## PbHg3S4 (P-43m, cubic)
MACE-MPA-0 (machine-learned potential) results
bulk modulus B: 39 GPa

## LaAuAl (P-6m2, hexagonal)
SevenNet-0 (machine-learned potential) results
bulk modulus B: 61 GPa